{"compound": "diamond cubic Si", "system": "Re at a substitutional site, charge 0, spin 1/2, about D2d symmetry, nucleus: Si with 4 Si at 2.35 to 2.37 Å, 3.86 Å from the atom with the most spin, mean of 4 alike", "method": "r²SCAN on HSE06 geometries", "remark": "a mean over unlike nuclei or directions; the isotropic part lacks core polarization", "isotropic ²⁹Si hyperfine coupling a [MHz]": -7.56, "axial ²⁹Si hyperfine coupling b (A∥ = a + 2b) [MHz]": -1.37}